DFT results

N-substituted m-phase Hf0.5Zr0.5O2 (P21/c) with an anion-site N fraction of 3.12% and a compensating O-vacancy fraction of 1.56%, polar-phase (001) in-plane lattice, ε∥ = -2%, this phase in its lowest-energy epitaxial orientation, single quasirandom Hf16Zr16O61N2 supercell | r²SCAN+rVV10 | mean Born effective charge of Hf 5.14 e | mean Born effective charge of Zr 5.25 e | mean Born effective charge of O -2.62 e | mean Born effective charge of N -3.14 e
tetragonal (P42/nmc) Hf0.5Zr0.5O2 with C on 3.12% of the anion sites and compensating vacancies on 3.12% of the O sites, stress-free, one quasi-random Hf16Zr16C2O60 cell | r²SCAN+rVV10 | mean Born effective charge of Hf 5.29 e | mean Born effective charge of Zr 5.32 e | mean Born effective charge of O -2.71 e | mean Born effective charge of C -3.53 e